First-principles data

- a-InGaZnO₄ at a low density of 5.53 g/cm³, O atom (bonded to 1 Ga and 2 Zn; to 1 Ga and 3 Zn without the defect; 3.80 Å from the defect) at interstitial H (charge -1; as H on metal; nearest metals Zn at 1.8 Å, In at 1.9 Å, Zn at 2.5 Å, Ga at 2.8 Å and In at 3.1 Å): r²SCAN (remark: such values missed their lab check; a learned potential made the glass; usually not the lowest form at this charge) quadrupole coupling C_Q of ¹⁷O 4.67 MHz, field-gradient asymmetry η 0.46
- amorphous indium-zinc oxide (1:2 In:Zn), O atom (bonded to 1 In and 3 Zn; 3.41 Å from the defect) at interstitial H (charge -1; as a hydroxyl; nearest metals Zn at 2.5 Å, Zn at 2.5 Å, Zn at 2.7 Å, In at 2.9 Å and Zn at 3.1 Å): r²SCAN (remark: such values missed their lab check; a learned potential made the glass; it may ionize in a larger cell; metals trap two of the electrons, and in HSE06 such forms are almost never as stable as charge +1; includes a lasting rearrangement of the glass) quadrupole coupling C_Q of ¹⁷O 1.95 MHz, field-gradient asymmetry η 0.62